DFT results

compound	method	remark	adsorption energy relative to the free atom (negative = bound) [eV]
single Ir adatom on a pseudomorphic Rh bilayer on Ir(111)	DFT (PBEsol)	the same calculation in r2SCAN+rVV10 missed its lab check on metal adatoms; functionals disagree on its spin; the added element's arrangement is assumed	-6.162
W/W(100), single adatom	DFT (PBEsol)	the same calculation in r2SCAN+rVV10 missed its lab check on metal adatoms; probably depends on the cell's size	-8.711
one Ir atom adsorbed on the Ti(0001) slab with an applied equibiaxial tensile strain of 3%	DFT (PBEsol)	the same calculation in r2SCAN+rVV10 missed its lab check on metal adatoms	-9.245
a single P adatom on graphene	DFT (PBEsol)	not checked against measurements; functionals disagree on its spin	-0.167
single Co adatom on one pseudomorphic layer of Zn grown on Cu(111)	RPBE	the same calculation in r2SCAN+rVV10 missed its lab check on metal adatoms; the added element's arrangement is assumed	-2.268
single Pt adatom on monolayer MoS2	r2SCAN+rVV10	this method missed its lab check on metal adatoms	-3.106
single Ru adatom on one pseudomorphic layer of Cu grown on Rh(111)	DFT (PBEsol)	the same calculation in r2SCAN+rVV10 missed its lab check on metal adatoms; the adatom is metastable, as it's lower once it enters or rearranges the surface; it's partly embedded in the top layer; functionals disagree on its spin; the added element's arrangement is assumed	-4.855
individual Co ad-atom on Co(0001) whose topmost layer has one in four atoms replaced by Zr	RPBE	the same calculation in r2SCAN+rVV10 missed its lab check on metal adatoms; the added element's arrangement is assumed	-3.898
a single H adatom on bare β-Mo2N(001)	rev-vdW-DF2	not checked against measurements	-2.899
adsorbed H monomer on the p(2×2) buckled-dimer phase of clean Si(100)	r2SCAN+rVV10	not checked against measurements	-3.290
a single Cu adatom on Ru(0001) with W in a quarter of its top layer	DFT (PBEsol)	the same calculation in r2SCAN+rVV10 missed its lab check on metal adatoms; the added element's arrangement is assumed	-3.733
adsorbed Cu monomer on the clean (0001) surface of beta-Si3N4	rev-vdW-DF2	the same calculation in r2SCAN+rVV10 missed its lab check on metal adatoms; the surface is metastable, as it has a lower form	-3.116
O monomer on bare GaN(10-10)	DFT (PBEsol)	not checked against measurements	-3.867
Rh monomer on bare RuAl(110)	rev-vdW-DF2	the same calculation in r2SCAN+rVV10 missed its lab check on metal adatoms	-5.241
single Pt atom adsorbed on clean TiN(111) with Ti as the outermost layer	RPBE	the same calculation in r2SCAN+rVV10 missed its lab check on metal adatoms; the slab's magnetism may be an artefact	-6.170
a single Mn adatom on bare AlN(10-10)	rev-vdW-DF2	the same calculation in r2SCAN+rVV10 missed its lab check on metal adatoms	-2.102